Simulation summary

compound & symmetry & system & theory & remark & result \\
\hline
Hg$_2$CdTe$_3$ & P-3m1 & on the lattice of Hg2ZnTe3 & LAK & - & electronic DOS in a window of about ±0.2 eV centered on the Fermi energy 0.559 states/eV per atom \\
Ni$_7$Al & I4/mmm & - & LDA & - & electronic DOS in a window of about ±0.2 eV centered on the Fermi energy 1.375 states/eV per atom; spin polarisation in the vicinity of the Fermi level -61.83 %; maximum local spin moment 0.449 μB \\
Zr$_2$FeN & P6$_3$/mmc & - & PBEsol+SOC & - & electronic DOS in a window of about ±0.2 eV centered on the Fermi energy 0.474 states/eV per atom; maximum local spin moment 1.189 μB; largest single-atom μ$_{orb}$ (magnitude) 0.022 μB \\
Ti$_4$FeAl$_5$ & P4/mmm & on the lattice of Mn4FeAl5 & PBEsol+SOC & - & electronic DOS in a window of about ±0.2 eV centered on the Fermi energy 0.821 states/eV per atom \\
Na$_4$IrS$_4$ & C2/m & - & r2SCAN & not the ground state & electronic DOS in a window of about ±0.2 eV centered on the Fermi energy 0.247 states/eV per atom; spin polarisation in the vicinity of the Fermi level -94.94 %; isotropic shear modulus μ (Hill approximation) 8.39 GPa; polycrystalline Young's modulus (Hill) 22.99 GPa; maximum local spin moment 1.273 μB; Poisson's ratio from the Hill-averaged bulk and shear moduli 0.370 \\
FeMnNi$_3$ & Cmcm & at 5 GPa & PBEsol & doubtful: it relaxed to a cell whose proportions differ from the given one's by over 8% & electronic DOS in a window of about ±0.2 eV centered on the Fermi energy 1.093 states/eV per atom; spin polarisation in the vicinity of the Fermi level -1.40 %; maximum local spin moment 2.539 μB \\
Ni$_6$ZnCd & P-6m2 & - & PBEsol & - & electronic DOS in a window of about ±0.2 eV centered on the Fermi energy 1.112 states/eV per atom; spin polarisation in the vicinity of the Fermi level -52.54 %; maximum local spin moment 0.389 μB \\
Ta3W & Immm & +1.8% shear strain between [100] and [010] & r2SCAN & - & electronic DOS in a window of about ±0.2 eV centered on the Fermi energy 0.884 states/eV per atom; mean magnitude of the group velocity on the Fermi surface 5.130 10⁵ m/s; E$_{strained}$ − E$_{unstrained}$ 1.062 meV per atom; σ$_{shear}$ 1.077 GPa \\
Zr$_3$PdNiCuAl$_3$ & P-6 & +0.75% biaxial strain in the (11-20) plane & HSEsol+SOC & - & electronic DOS in a window of about ±0.2 eV centered on the Fermi energy 0.425 states/eV per atom \\
Au$_6$InSn & Cmmm & +2.25% shear strain between [100] and [010] & rSCAN & - & electronic DOS in a window of about ±0.2 eV centered on the Fermi energy 0.345 states/eV per atom \\
HfZrSe$_2$Te$_2$ & Cm & - & rev-vdW-DF2 & - & electronic DOS in a window of about ±0.2 eV centered on the Fermi energy 0.220 states/eV per atom \\
MgAl$_2$N & P6$_3$/mmc & - & MVS & doubtful & electronic DOS in a window of about ±0.2 eV centered on the Fermi energy 0.192 states/eV per atom \\
Mg$_3$NbAu$_4$ & P4/mmm & +2% biaxial strain in the (001) plane & r2SCAN & doubtful: the k-mesh, or the interpolation on it, may be too coarse & electronic DOS in a window of about ±0.2 eV centered on the Fermi energy 0.389 states/eV per atom \\
Rh (rhodium metal) & Fm-3m & +2.4% uniaxial strain along [111], other dimensions held & TM & - & electronic DOS in a window of about ±0.2 eV centered on the Fermi energy 1.381 states/eV per atom; mean magnitude of the group velocity on the Fermi surface 5.781 10⁵ m/s; E$_{strained}$ − E$_{unstrained}$ 13.34 meV per atom; tension-positive uniaxial stress 12.57 GPa \\
Ag$_2$CdPbO$_4$ & P2/m & on the lattice of Na2CdPbO4 & r2SCAN & - & electronic DOS in a window of about ±0.2 eV centered on the Fermi energy 0.260 states/eV per atom \\
Cd4SnS4Te & R3m & - & rVV10 & doubtful & electronic DOS in a window of about ±0.2 eV centered on the Fermi energy 0.143 states/eV per atom \\